Simulation summary

formula  functional  result
hole polaron in corundum Ga2O3 strained by 0% and −1.2%  Ours   (PBEsol+U)  polaron binding energy 0.985 eV; energy barrier for hopping 0.498 eV; optical depth of the localised level 2.68 eV
excess hole in strained rutile-structured SnO2 (ε = +1.1%, −3%)  HSE with exact exchange tuned to Koopmans' condition for each design  polaron binding energy 0.265 eV; energy barrier for hopping 0.363 eV; optical depth of the localised level 1.70 eV; residual energy E_res once the hole has left 0.000 eV